Formula  Symmetry  System  Functional  Remark  Result
tetragonal CsKIn$_2$Pb$_2$  P4mm  $\mathrm{Sr_{K}}$, 1 in 4  r2SCAN  doubtful  substitution energy -0.54 eV
trigonal Ca$_3$RuFe$_2$O$_9$  P$\bar{3}$m1  -  HSEsol  -  calculated band gap 0.00 eV
monoclinic Ga$_3$Al$_2$As$_4$Sb  Cm  (0 1 0) slab, 8.2 Å film  LDA  -  electron affinity 4.14 eV
tetragonal La$_2$Ir$_4$CuAs$_3$  P$\bar{4}$m2  neutral $\mathrm{V_{As}}$ (4-fold site), 40-atom cell, from the pure elements  PET-MAD-S 1.6 (machine-learned potential)  -  defect formation energy 2.86 eV
tetragonal Ir$_3$CuZn$_4$  I4/mmm  (1 0 0) slab, 8.4 Å film  r2SCAN+SOC  -  work function 4.80 eV
tetragonal Fe$_2$Pt$_9$Zn  P4/mmm  neutral $\mathrm{Fe_{Pt}}$ (site 1 of 4), 48-atom cell  PBEsol  -  density of states within about 0.4 eV of the Fermi level 0.897 states/eV per atom; spin polarisation near the Fermi level -23.90 %; net spin moment of the cell 37.49 μB; largest spin moment on one atom 3.255 μB
monoclinic ZnSbI  P2$_1$/m  -  PBE0  -  median energy of the optical transitions 5.281 eV
Fe6ZrGe4  R-3m  -  PBEsol  not the ground state; without LO-TO splitting  top optical phonon 334 cm-1
orthorhombic BaIn$_2$Te$_4$  Cccm  $\mathrm{Se_{Te}}$ (site 1 of 2), 1 in 16  PBEsol  -  calculated widest gap near the Fermi level 0.888 eV; calculated gap between filled and empty levels 0.888 eV
monoclinic VCdI$_4$  C2/m  2D sheet, 1 layer  rVV10  -  electron affinity 4.51 eV
monoclinic In$_2$Sb$_4$S$_8$ClF  Cm  -  SevenNet-0+D3(BJ) (machine-learned potential)  -  energy of formation -0.70 eV/atom
trigonal CoAu$_3$Al$_6$  P3m1  (11$\bar{2}$0) slab, 4.2 Å film  HSE06  doubtful: it includes the strain energy of another functional's geometry  surface energy 1.20 J/m2
tetragonal TiNbAu  P4/nmm  neutral $\mathrm{Au_{Nb}}$, 24-atom cell  HSE06  -  density of states within about 0.4 eV of the Fermi level 0.583 states/eV per atom
cubic TiTaMoRh  F$\bar{4}$3m  -  r2SCAN  -  density of states within about 0.4 eV of the Fermi level 0.503 states/eV per atom
trigonal IrPt$_4$Ni$_7$  P$\bar{3}$m1  -  MACE-MPA-0 (machine-learned potential)  -  shear modulus (Hill average) 97.44 GPa; Young's modulus (Hill average) 256.3 GPa; elastic constant C11 395.3 GPa; elastic constant C12 179.7 GPa; elastic constant C13 144.6 GPa; elastic constant C33 361.3 GPa
monoclinic Hf$_5$SSe$_8$Te  Cm  -  r2SCAN+D3(BJ)  -  energy of formation -1.53 eV/atom